compound	space group	functional	result
Ta$_2$CrMn$_3$	#166	SevenNet-l3i5 (machine-learned potential)	stiffness matrix element C44 52.25 GPa; ν$_{VRH}$ 0.376
ScIn2N3	P-3m1	MACE-MPA-0 (machine-learned potential)	stiffness matrix element C44 77.72 GPa; ν$_{VRH}$ 0.258; polycrystalline longitudinal sound velocity 6.411 km s⁻¹; speed of sound (shear waves, polycrystal) 3.663 km s⁻¹; Debye temperature derived from elastic moduli 522.1 K